Simulation summary

Within DFT (PBE), Sn3SiC4 (space group Amm2) (Ima2 order) is found to have a ρ of 6.051 g cm⁻³, an average nearest-neighbor distance ⟨d_NN⟩ of 2.042 Å, a cell parameter a of 3.469 Å, a unit-cell edge length b of 6.948 Å and a unit cell dimension c of 9.842 Å.
ScBN2 (space group P-6m2) was studied in rev-vdW-DF2, where its ρ equals 3.414 g cm⁻³, its average nearest-neighbor distance ⟨d_NN⟩ equals 1.834 Å, its cell parameter a equals 3.009 Å, its unit cell dimension c equals 15.60 Å and its ⟨d_NN⟩ (Sc site, 3-fold coordination) equals 1.900 Å.
TiSSe (space group P3m1) was studied in PBE+D3(BJ), where its ρ equals 4.467 g cm⁻³, its average nearest-neighbor distance ⟨d_NN⟩ equals 2.480 Å, its cell parameter a equals 3.379 Å, its unit cell dimension c equals 23.90 Å and its ⟨d_NN⟩ (Ti site, 6-fold coordination) equals 2.494 Å.
tetragonal CaTiO3 (space group I4/mcm) was studied in DFT (PBE), where its ρ equals 3.933 g cm⁻³, its average nearest-neighbor distance ⟨d_NN⟩ equals 2.059 Å, its cell parameter a equals 5.413 Å, its unit cell dimension c equals 7.834 Å and its ⟨d_NN⟩ (Ti site, 6-fold coordination) equals 1.963 Å. Measurements on it find a = 5.498, c = 7.783 Å (tetragonal, high-temperature phase, between 1498 and 1634 K). Measurements on CaTiO3 (Pnma) find a density of 4.1 g/cm³ (293 K).
Within PBE+D3(BJ), NaGaOSe (space group Pmm2) (at 2 GPa) is found to have a ρ of 4.084 g cm⁻³, an average nearest-neighbor distance ⟨d_NN⟩ of 2.168 Å and a ⟨d_NN⟩ (Na site, 8-fold coordination) of 2.946 Å.
PtNi (space group R-3m) was studied in DFT (PBEsol), where its ρ equals 16.21 g cm⁻³, its average nearest-neighbor distance ⟨d_NN⟩ equals 2.603 Å, its cell parameter a equals 2.676 Å, its unit cell dimension c equals 12.57 Å and its ⟨d_NN⟩ (Ni site, 12-fold coordination) equals 2.640 Å.
Within DFT (PBE), C15 CaPt2 is found to have a ρ of 12.46 g cm⁻³, an average nearest-neighbor distance ⟨d_NN⟩ of 2.883 Å, a cell parameter a of 7.712 Å and a ⟨d_NN⟩ (Pt site, 6-fold coordination) of 2.726 Å. In the lab, it shows a = 7.625 Å (MgCu2 type).
Within DFT (PBEsol), wurtzite CdS (space group P63mc) is found to have a ρ of 4.832 g cm⁻³, an average nearest-neighbor distance ⟨d_NN⟩ of 2.525 Å, a cell parameter a of 4.131 Å, a unit cell dimension c of 6.720 Å and a ⟨d_NN⟩ (S site, 4-fold coordination) of 2.526 Å. Experimentally, it has a density of 4.82 g/cm³ (300 K) and a = 4.135, c = 6.749 Å (wurtzite, 298 K).
Within PBE+D3(BJ), Hg2PBr (space group R3m) is found to have a ρ of 7.130 g cm⁻³, an average nearest-neighbor distance ⟨d_NN⟩ of 2.578 Å, a cell parameter a of 4.334 Å, a unit cell dimension c of 22.00 Å and a ⟨d_NN⟩ (P site, 4-fold coordination) of 2.493 Å.
Within DFT (PBEsol), Zr2MoRu3Si3 (space group Amm2) is found to have a ρ of 8.212 g cm⁻³, an average nearest-neighbor distance ⟨d_NN⟩ of 2.518 Å, a cell parameter a of 3.701 Å, a unit-cell edge length b of 10.94 Å, a unit cell dimension c of 6.648 Å and a ⟨d_NN⟩ (Mo site, 11-fold coordination) of 2.814 Å.
Within DFT (LDA), Sn2GeSiSe8 (space group Cmm2) is found to have a ρ of 5.547 g cm⁻³, an average nearest-neighbor distance ⟨d_NN⟩ of 2.503 Å, a cell parameter a of 8.665 Å, a unit-cell edge length b of 8.712 Å, a unit cell dimension c of 7.693 Å and an average first-shell bond length around the Se site of 2.574 Å.
Within DFT (PBEsol), TiWC (space group P3m1) is found to have a ρ of 10.97 g cm⁻³, an average nearest-neighbor distance ⟨d_NN⟩ of 2.103 Å, a cell parameter a of 2.982 Å, a unit cell dimension c of 4.791 Å and a ⟨d_NN⟩ (Ti site, 3-fold coordination) of 2.096 Å.